r2SCAN predicts that MnTi4S8 [C2/m] has a Fermi-level density of states of 0.35 per eV per atom.

r2SCAN predicts that orthorhombic ScLaSi₃ [Cmcm] has an electron occupation of the 3p subshell per silicon atom of 2.9 and a silicon 3p band centre (filled states only, Fermi level at zero) of -3.69 eV.

r2SCAN gives orthorhombic Ga₄LaBa [Immm] a Ba 5d partial density of states at the Fermi level per eV per Ba atom of 0.56, a La 5d partial density of states at the Fermi level per eV per La atom of 0.75, a La 4f partial density of states at the Fermi level per eV per La atom of 0.069, a Ga 4s partial density of states at the Fermi level per eV per Ga atom of 0.010 and a Ga 4p partial density of states at the Fermi level per eV per Ga atom of 0.39.

r2SCAN predicts that orthorhombic Sn₂Ru₂Sc [Pmmn] has an electron occupation of the 5p subshell per tin atom of 2.6 and a tin 5p band centre (filled states only, Fermi level at zero) of -3.24 eV.

r2SCAN gives orthorhombic AlCu₄Ca [Cmmm] an interband contribution to ε2 at 0.5 eV of 66, an interband contribution to ε2 at 0.75 eV of 32, an interband contribution to ε2 at 1 eV of 16, an interband contribution to ε2 at 1.25 eV of 15, an interband contribution to ε2 at 1.5 eV of 12 and an interband contribution to ε2 at 2 eV of 6.0.

r2SCAN predicts that BaFe2GeN2 [P21/m] has a bare plasma frequency ωpl of 0.97 eV, an RMS Fermi velocity of 1.64 ×10⁵ m/s, a λ × ρ0 of 94.0 ×10⁻¹⁶ Ω m², a plasma frequency along the direction where it is lowest of 0.39 eV, a maximum plasma frequency of 1.46 eV and a product of resistivity and electron mean free path along the most favourable axis of 45.2 ×10⁻¹⁶ Ω m².

r2SCAN+rVV10 gives C14H14CoO7 [C2/c] a CBM effective mass of 37.00 m_0.

r2SCAN shifted to the HSE06 gap + SOC predicts that monoclinic BiKCl₄ [C2/c] has an absorption threshold for vertical transitions at α = 1 μm⁻¹ of 3.75 eV, a computed E_onset − Eg of 0.05 eV, an absorption threshold for vertical transitions at α = 10 μm⁻¹ of 3.76 eV, a linear absorption coefficient (direct transitions, 589 nm) of 0.00 per μm and a limiting efficiency of a 0.5-micrometre-thick solar cell based on the direct absorption spectrum of 0.4 %.

r2SCAN + SOC gives orthorhombic C₉H₇FN₂O [P2₁2₁2₁] a VB spin splitting of 0.00 meV and a SOC-induced conduction-band spin splitting of 0.00 meV.

r2SCAN predicts that chalcopyrite ZnSnN2 [I-42d] has a main component Vzz of the EFG tensor at N of -2.88 ×10²¹ V/m², an electric field gradient asymmetry η at the nitrogen nucleus of 0.76, a magnitude of the N quadrupole coupling constant of 1.42 MHz and a N NQR frequency ν_NQR (highest line) of 1.34 MHz.

r2SCAN predicts that orthorhombic Gd₂CN₃Cl [Cmmm] has an electron mass parallel to the c-axis of 0.95 m_0, an electron effective mass me* along the b direction of 1.0 m_0 and an electron effective mass along a of 1.1 m_0.

r2SCAN gives rhombohedral Zr₃HfSc₄N₈ [R-3m] a bulk elastic modulus of 238 GPa.

r2SCAN gives iridium-193 Mössbauer spectra of orthorhombic Ga₄IrMg [Pmma] an Ir Mössbauer isomer shift with respect to iridium metal of 0.23 mm/s.

r2SCAN gives K2SrP4O12 [I-4] a bulk-to-shear modulus ratio of 1.22, a longitudinal speed of sound of 4.60 km/s, a transverse sound velocity of 2.88 km/s, an average speed of sound of 3.17 km/s, a θ_Debye of 384 K and a lower limit of lattice thermal conductivity of 0.95 W/m·K.

r2SCAN predicts that tetragonal PtPd₂CaB [P4mm] has a bulk elastic modulus of 143 GPa.

r2SCAN gives tetragonal Zn₂AuMg₃ [P4/mmm] a dip position in the reflection spectrum of 410 nm and a reflectance at the dip minimum of 79 %.

r2SCAN predicts that monoclinic MoYN₃ [C2/c] has a C44 of 35.9 GPa, a C55 of 45.8 GPa, a C66 of 51.2 GPa, a C15 of 35.5 GPa, a C25 of 29.5 GPa and a C35 of 38.0 GPa.

r2SCAN gives orthorhombic Ni₄Ti₃Si₄ [Immm] a C44 of 103 GPa, a C55 of 109 GPa and a C66 of 130 GPa.

r2SCAN predicts that hexagonal Sn₆Mn₆Hf [P6/mmm] has a bulk elastic modulus of 66 GPa.

r2SCAN gives orthorhombic Al₄PdCoY₂ [Amm2] a bulk elastic modulus of 95 GPa.

r2SCAN predicts that tetragonal CuPt₄La₂Si₃ [P-4m2] has a Fermi-level density of states of 0.39 per eV per atom.

r2SCAN predicts that Mg3ZrPd4 [P4/mmm] has a resistivity–mean free path product along the worst axis of 16.3 ×10⁻¹⁶ Ω m².

r2SCAN+rVV10 predicts that tetragonal AuPrSb₂ [P4/nmm] has an interband contribution to ε2 at 3 eV of 17 and an interband contribution to ε2 at 5 eV of 6.9.

r2SCAN+rVV10 predicts that C8H11N3O4 [P21] has a ΔHf of -0.5 eV/atom.